First-principles data

According to HSE06 on r2SCAN geometries, an H atom (neighbours Zn at 1.69 Å (which has 4 O), In at 1.94 Å (5 O); nearest O at 2.39 and 2.48 Å) at an O vacancy with one H 3.0 Å away (charge 0; as H on metal; the missing O was bonded to 1 In, 1 Ga and 1 Zn; the metals nearest to the vacant site are Zn at 1.7 Å, In at 2.1 Å, Ga at 2.5 Å, Zn at 3.2 Å and Zn at 3.5 Å) in amorphous InGaZnO4 (cooled at 270 K/ps) (remark: a learned potential made the glass; this form is never the stable one in HSE06) has a s contribution to the local spin moment in the PAW sphere of 0.002 electrons.